Simulation summary

## VFeCo4B8 in C2/m
DFT (r2SCAN) results
average distance between Fe and its 12 nearest neighbours: 2.299 angstrom
average distance between V and its 12 nearest neighbours: 2.294 angstrom